DFT results

When BiGaO4 (P3121) (biaxially strained by +3% in the (0001) plane) is calculated with DFT-PBE, the energy relative to the unstrained cell is 2.237 meV/atom and the mean in-plane stress, positive in tension is 0.925 GPa.

We ran MACE-MPA-0 (machine-learned potential) on FeCoBaAs2 (I-4m2) (+2% equibiaxial strain in (001), other strain components zero) and found that its energy relative to the unstrained cell is 8.803 meV/atom and its mean in-plane stress, positive in tension is 3.376 GPa.

We ran SevenNet-l3i5 (machine-learned potential) on Sn8CuAu (C222) (+1% equibiaxial strain in (001), other strain components zero) and found that its energy relative to the unstrained cell is 1.639 meV/atom and its mean in-plane stress, positive in tension is 1.004 GPa.

We ran SevenNet-0 (machine-learned potential) on SnIn2Cu2Sb (P-4m2) (biaxially strained by +4.5% in the (001) plane) and found that its energy relative to the unstrained cell is 19.45 meV/atom and its mean in-plane stress, positive in tension is 2.853 GPa.